Formula, Symmetry, System, Functional, Result
ScCrO4, I41/amd, no spin, HSE06, calculated VBM–CBM gap 0.00 eV
NbTiMoS6, P3m1, -2% biaxial strain in the (0001) plane, r2SCAN+D3(BJ), strain energy 12.42 meV/atom; average in-plane stress (tensile positive) -5.413 GPa
Ga8As7Sb, I-42m, -, r2SCAN, calculated VBM–CBM gap 0.74 eV
orthorhombic BaSBr, "Immm, No. 71", -, PET-OMAD-S (machine-learned potential), B_0 24 GPa